{"compound": "theta-TaN", "space_group": "P-6m2", "system": "Cu on Ta's site", "method": "PBEsol", "remark": "not checked against measurements", "lowest principal value of the elastic dipole (positive if it expands the crystal) [eV]": -12.2, "middle principal value of the elastic dipole (positive if it expands the crystal) [eV]": -0.1, "highest principal value of the elastic dipole (positive if it expands the crystal) [eV]": -0.1}
{"compound": "gaseous Bi(OH)2", "system": "name: dihydroxobismuth", "method": "binary-encounter-Bethe (BEB) theory on Hartree-Fock orbitals with an ωB97M-V threshold", "remark": "not checked against measurements", "peak total electron-impact ionization cross section [Å²]": 7.74, "electron energy at the peak of the ionization cross section [eV]": 76}
{"compound": "W5Si3", "space_group": "I4/mcm, #140", "system": "ideal stoichiometry", "method": "r²SCAN + transition-state theory with r²SCAN vibrations", "remark": "this method missed its lab check on diffusion in compounds; leaves out a mechanism that could be faster; a lower path may exist", "Arrhenius activation energy at 300 °C of the net-transport (not tracer) diffusivity of whole formula units (in the basal plane) [eV]": 6.72, "log10 of the net-transport (not tracer) diffusivity of whole formula units in cm²/s at 100 °C (in the basal plane)": -87.2, "log10 of the net-transport (not tracer) diffusivity of whole formula units in cm²/s at 300 °C (in the basal plane)": -55.6, "log10 of the net-transport (not tracer) diffusivity of whole formula units in cm²/s at 400 °C (in the basal plane)": -46.8, "prefactor of the net-transport (not tracer) diffusivity of whole formula units (in the basal plane) [cm²/s]": 3000, "activation volume of the net-transport (not tracer) diffusivity of whole formula units (in the basal plane) [atomic volumes]": 0.87}
{"compound": "β-Si3N4", "system": "aluminum-for-silicon substitution (AlSi), defect charge -1, conc. 1E20 cm-3, w/o free-carrier scattering, directional avg.", "method": "HSE06 (partly with r²SCAN force constants) + T-matrix and Boltzmann transport", "remark": "the same calculation in r2SCAN missed its lab check on dopants that give free carriers; the defect's scattering is probably a little low; this method makes the pure crystal's conductivity far too high", "lattice thermal conductivity at 200 K [W/(m K)]": 267, "lattice thermal conductivity at 400 K [W/(m K)]": 115, "lattice thermal conductivity at 600 K [W/(m K)]": 72.4}
{"compound": "clean MgO(100)", "system": "surface Mg atom (bonded to 5 O, and to O of the adsorbate; 0.1 Å above the adsorbate-free surface's top heavy atom) beside intact adsorbed EtOH, adsorbate coverage of 0.71 per nm²", "method": "r²SCAN+rVV10", "shortest bond length Mg-O [Å]": 2.07, "longest bond length Mg-O [Å]": 2.19, "bond length Mg-O (to the adsorbate) [Å]": 2.18}
{"compound": "SiCl2CH2CHCH2* dissociation to SiClCH2CHCH2* + Cl* on Si-terminated PtSi(011) (cell axes ordered b < a < c)", "method": "RPBE//rev-vdW-DF2", "remark": "not checked against measurements", "reaction energy (each species adsorbed separately) [eV]": -0.62}
{"compound": "ligand exchange [WO(O2)(OH)2(H2O)2] + H2O2 → [WO(O2)2(H2O)2] + 2 H2O in water", "system": "ligand, in any protonation state: peroxide", "method": "r²SCAN-D4/SMD//B3LYP-D4 with 12 explicit outer waters", "remark": "not checked against measurements, and ωB97M-V/SMD's mean absolute error on binding constants is 1.8 log units", "log10 of the equilibrium constant at 25 °C": 4.3}
{"compound": "SiO2", "space_group": "P3_121, #152", "system": "α-quartz structure, uniaxial tension along [10-10], all other stress components relaxed", "method": "r2SCAN", "volume change (at 12.5% tensile strain) [%]": 4.6, "volume change (at 15% tensile strain) [%]": 4.8, "volume change (at 17.5% tensile strain) [%]": 5.0, "volume change (at 20% tensile strain) [%]": 5.2, "volume change (at 22.5% tensile strain) [%]": 5.4, "volume change (at 25% tensile strain) [%]": 5.7}
{"compound": "porous OSG (SiCOH) network of composition Si27C18O45H54 with three Si atoms for every two methyl groups", "system": "reaction Si-CH3 + NH3 → Si-NH2 + CH4 of one molecule with one Si-CH3 bond, at the top of the barrier for cleaving one typical 1.84 Å bond between the attacked Si center with 3 O and 1 C ligands and a leaving C connected to 3 H and 1 Si at 109, 111 and 112 degrees to that bond", "method": "r²SCAN+rVV10", "remark": "the glass is a bond-switching model", "imaginary wavenumber with the rest of the glass held still [cm-1]": 1135, "distance from the attacked Si to the leaving C [Å]": 2.41, "distance from the attacked Si to the molecule's N [Å]": 1.85, "distance from the molecule's N to the transferred H [Å]": 1.16, "distance from the leaving C to the transferred H [Å]": 1.56}
{"compound": "Au", "space_group": "Fm-3m", "system": "free-standing 1.91 nm thick (111) film, 8 atomic layers, 300 K, current along [1-21]", "method": "r2SCAN", "remark": "not checked against measurements", "ballistic conductance per width (Fermi level shifted by -0.2 eV) [G₀/nm]": 20.1, "ballistic conductance per width (Fermi level shifted by -0.1 eV) [G₀/nm]": 20.2, "ballistic conductance per width (Fermi level shifted by +0.1 eV) [G₀/nm]": 21.1, "ballistic conductance per width (Fermi level shifted by +0.2 eV) [G₀/nm]": 21.3}
{"compound": "an isolated pair of neutral Cl and Sc atoms", "system": "lowest electronic state found, the interaction energy over the bare nuclei's repulsion", "method": "scalar-relativistic r²SCAN", "remark": "not checked against measurements", "screening function (1 Å apart)": 0.0152, "screening function (1.1 Å apart)": 0.0111, "screening function (1.2 Å apart)": 0.00818, "screening function (1.3 Å apart)": 0.00561, "screening function (1.4 Å apart)": 0.00363, "screening function (1.5 Å apart)": 0.00208}
{"compound": "NiSi", "space_group": "Pnma, #62", "system": "sulfur interstitial migration, at the energy minimum S displaces one Ni atom and sits on its lattice site", "method": "PBEsol on rescaled r²SCAN geometries", "remark": "not checked against measurements; the small cell strains the saddle, raising its energy; the barrier within one plane is at rougher settings; an unconverged hop may be higher; a lower path may have been missed", "migration barrier for diffusion within the (100) plane (without zero-point energy) [eV]": 1.48, "migration barrier for diffusion within the (100) plane (with zero-point energy from r2SCAN) [eV]": 1.48}
{"compound": "gaseous Co(acac)(C4H6)", "system": "C4H6: butadiene, acac: acetylacetonato", "method": "ωB97M-V//PBE0-D3(BJ)", "remark": "spin-contaminated; a ground state's spin is unsure", "ground-state spin multiplicity": 3}
{"compound": "CO2 adsorbed on Rh(111) precovered with 6.0 CO per nm²", "system": "1.01 nm² cell", "method": "rev-vdW-DF2", "net Bader charge on the adsorbate [e]": 0.00, "work function change on adsorption [eV]": -0.19, "highest harmonic wavenumber of the adsorbate [cm-1]": 2340}
{"compound": "amorphous multicomponent oxide with In, Ga and Zn cations in a mole ratio of 1:1:2", "system": "In atom (with a share of the trapped electrons; neighbours O at 2.18, 2.19, 2.31 and 2.32 Å; nearest metal In at 2.89 Å; 3.76 Å from the defect) at interstitial H (charge -1; as a hydroxyl; nearest metals Ga at 2.3 Å, Zn at 2.4 Å, Zn at 2.5 Å, Zn at 2.5 Å and In at 3.1 Å)", "method": "r2SCAN", "remark": "a learned potential made the glass; it may ionize in a larger cell; metals trap two of the electrons, and in HSE06 such forms are almost never as stable as charge +1", "gain of s electrons in the atom's sphere (relative to the same atom without the defect)": 0.19}
{"compound": "CoSi2", "system": "B step (close-packed, with a triangular microfacet) on the (111) surface, fluorite structure, unreconstructed, terrace ending in a whole Si-Co-Si layer, one layer high, from the vicinal (221) surface with terraces 10.8 Å wide, lowest-energy edge termination in PBEsol at midway chemical potentials, whose least coordinated atom is Co with 6 neighbours, stoichiometric", "method": "LDA on rescaled PBEsol geometries", "remark": "the same calculation in r2SCAN+rVV10 missed its lab check", "step formation energy per period [meV]": 687, "step formation energy per length [meV/Å]": 183.8}
{"compound": "bond scission of adsorbed SiH(CH3)2 that gives Si(CH3)2* and H* on tungsten (110)", "method": "RPBE//rev-vdW-DF2", "remark": "not checked against measurements", "reaction energy (each species adsorbed separately) [eV]": -0.16}
{"compound": "amorphous HfO2 surface with an OH density of 6.7 nm⁻²", "system": "reaction O-H* + Ru(EtCp)2 → O-Ru(EtCp)* + EtCpH (Ru(EtCp)2 = bis(ethylcyclopentadienyl)ruthenium) at a full inhibitor layer of butylphosphonic acid (bound by BuPO3H2 + OH* → PC4H10O3* + H2O; 3.3 per nm²), in-plane cell area 1.19 nm²", "method": "HSE06-D3(BJ)//r²SCAN+rVV10", "remark": "not checked against measurements; one patch of a glass that a learned potential made", "transition-state energy (relative to the separated reactants) [eV]": 3.19, "activation barrier (from the adsorbed state) [eV]": 3.98, "shift of the transition-state energy by the inhibitor (inhibited less uninhibited surface, each at its best site) [eV]": 2.46, "reaction energy (from the separated reactants to the adsorbed products) [eV]": 3.13, "reaction energy (from the separated reactants to the separated products) [eV]": 2.01}
{"compound": "H/Si(100)-(2×1) with H-Si-Si-H dimers", "system": "etch step (*Si)SiBr3 → *SiBr + SiBr2(g) (SiBr2 leaving; once the site has reacted with 2 HBr), A_cell = 1.18 nm²", "method": "HSE06-D3(BJ)//r²SCAN+rVV10", "remark": "r2SCAN+rVV10 missed its lab check on barriers; may include the relief of strain in an etched pit; the saddle may be that of another motion", "reverse barrier (from the adsorbed products) [eV]": 0.08}
{"compound": "neutral V atom interacting with a neutral Hg atom in vacuum", "system": "most stable electronic state found, E = 0 for the dissociated atoms", "method": "scalar-relativistic r²SCAN", "remark": "not checked against measurements", "interaction energy (0.3 Å apart) [eV]": 10236.8, "interaction energy (0.35 Å apart) [eV]": 6834.9, "interaction energy (0.4 Å apart) [eV]": 4668.1, "interaction energy (0.45 Å apart) [eV]": 3286.9, "interaction energy (0.5 Å apart) [eV]": 2383.5, "interaction energy (0.6 Å apart) [eV]": 1321.6}
{"compound": "Mo (110), bare", "system": "reaction Mo(NtBu)2(NMe2)2 → Mo(NtBu)2(NMe2)* + NMe2* (Mo(NtBu)2(NMe2)2 = bis(tert-butylimido)bis(dimethylamido)molybdenum) at a full inhibitor layer of ethanol (bound by EtOH → C2H5O* + ½ H2; 5.9 per nm²), 1.54 nm² periodic slab, gas held at 10 Pa", "method": "transition-state theory on optB88-vdW//r²SCAN+rVV10", "remark": "not checked against measurements; a product has no bond to the surface, and might desorb; an unconfirmed saddle; its electronic state is in doubt; the inhibitors move aside, over an unknown barrier; with estimated vibrations", "log10 of the net rate per site in s⁻¹, ignoring competing reactions (150 °C)": -32.9, "log10 of the net rate per site in s⁻¹, ignoring competing reactions (250 °C)": -28.0, "log10 of the net rate per site in s⁻¹, ignoring competing reactions (350 °C)": -24.8}
{"compound": "the gas-phase dissociation AlF3(thf)⁻ (rearranged) → AlF2(thf) + F⁻", "system": "thf: tetrahydrofuran", "method": "ωB97M-V//ωB97X-D3(BJ)", "remark": "not checked against measurements", "dissociation energy at 0 K [eV]": 5.04}
{"compound": "bare Ru(0001)", "system": "reaction MoCl5 → MoCl4* + Cl* at a full inhibitor layer of acetylacetone (enol) (bound by Hacac → C5H7O2* + ½ H2; 2.5 per nm²), less one molecule per cell,, 1.57 nm² cell, gas at 10 Pa", "method": "transition-state theory on optB88-vdW//r²SCAN+rVV10", "remark": "not checked against measurements; its electronic state is in doubt; with estimated vibrations", "log10 of the net rate per site in s⁻¹, ignoring competing reactions (250 °C)": 4.1, "log10 of the net rate per site in s⁻¹, ignoring competing reactions (400 °C)": 4.1, "log10 of the net rate per site in s⁻¹, ignoring competing reactions (550 °C)": 4.0}
{"compound": "H_i in a-In-Ga-Zn-O (In:Ga:Zn = 5:1:3)", "method": "HISS", "remark": "a learned potential made the glass; not checked against measurements; leaves out levels buried in the valence band; some of its traps are shallow in r2SCAN, and may ionise in a larger cell", "standard deviation over sites of the filled Kohn-Sham defect level (charge -1, as a hydroxyl beside two trapped electrons) [eV]": 0.44}